At the non-SCC DFTB (tight binding) level, beta-Si3N4 (P63/m) (+2.25% uniaxial strain along [0001]) shows an energy relative to the unstrained cell of 8.476 meV/atom and a uniaxial stress, positive in tension of 11.41 GPa.

At the GGA-PBE level, BaCdPF (P4/nmm) (+3% biaxial strain in the (001) plane) shows an energy relative to the unstrained cell of 10.59 meV/atom and a mean in-plane stress, positive in tension of 2.426 GPa.

At the rigid-ion Morse (force field) level, SnGeSi₂O₈ (#143) (biaxially strained by +2.4% in the (0001) plane, cell otherwise fixed) shows an energy relative to the unstrained cell of 9.142 meV/atom and a mean in-plane stress, positive in tension of 2.917 GPa.

At the Stillinger-Weber (force field) level, an isolated sheet of WMoSe₄ (-0.8% in-plane biaxial strain) shows an energy relative to the unstrained cell of 1.875 meV/atom and a mean in-plane stress, positive in tension of -1.208 N/m.

According to r²SCAN, HfGeTi₂O₈ (#3) (-1.2% biaxial strain parallel to (001)) has an energy relative to the unstrained cell of 3.521 meV/atom and a mean in-plane stress, positive in tension of -3.822 GPa.

According to SevenNet-0 (machine-learned potential), Hf₃CoNiSi₃ (#38) (-1.6% biaxial strain parallel to (001)) has an energy relative to the unstrained cell of 4.094 meV/atom and a mean in-plane stress, positive in tension of -2.715 GPa.

At the GGA-PBE level, Cd₄SnSiO₈ (#82) (ε_[001] = +1.5%, uniaxial) shows an energy relative to the unstrained cell of 0.510 meV/atom and a uniaxial stress, positive in tension of 0.738 GPa.

At the PET-MAD-S 1.6 (machine-learned potential) level, an isolated sheet of antimony(III) telluride (-0.5% in-plane biaxial strain) shows an energy relative to the unstrained cell of 0.322 meV/atom and a mean in-plane stress, positive in tension of -0.328 N/m.

According to PET-OMAD-S (machine-learned potential), BaPt₂S₃ (#92) (+1.6% biaxial strain parallel to (001)) has an energy relative to the unstrained cell of 3.002 meV/atom and a mean in-plane stress, positive in tension of 1.273 GPa.

At the SevenNet-l3i5 (machine-learned potential) level, Ba₃TaTi₂O₉ (#123) (+2.25% shear, axes [100] and [001]) shows an energy relative to the unstrained cell of 1.933 meV/atom and a shear stress of 2.033 GPa.

According to PET-OMat-S (machine-learned potential), CuPt-ordered InGaAs₂ (+2.4% biaxial strain parallel to (0001)) has an energy relative to the unstrained cell of 10.64 meV/atom and a mean in-plane stress, positive in tension of 2.563 GPa.

At the rev-vdW-DF2 level, In2Ga2Se3Te (P3m1) (+2.25% shear strain between [1-100] and [0001]) shows an energy relative to the unstrained cell of 0.401 meV/atom and a shear stress of 0.197 GPa.

According to SevenNet-l3i5+D3(BJ) (machine-learned potential), NbSe₂Br₂ (#12) (+3.6% biaxial strain parallel to (001)) has an energy relative to the unstrained cell of 15.14 meV/atom and a mean in-plane stress, positive in tension of 2.469 GPa.

At the LDA level, Zr₂Se₃S (#8) (-0.5% biaxial strain parallel to (100)) shows an energy relative to the unstrained cell of 0.538 meV/atom and a mean in-plane stress, positive in tension of -0.766 GPa.

At the MACE-MPA-0 (machine-learned potential) level, HfTa₂C₃ (#139) (ε_[100] = -0.8%, uniaxial) shows an energy relative to the unstrained cell of 1.288 meV/atom and a uniaxial stress, positive in tension of -4.452 GPa.

At the GGA-PBE level, Sr4AuInN2 (Amm2) (+1.2% uniaxial strain along [100]) shows an energy relative to the unstrained cell of 0.753 meV/atom and a uniaxial stress, positive in tension of 0.882 GPa.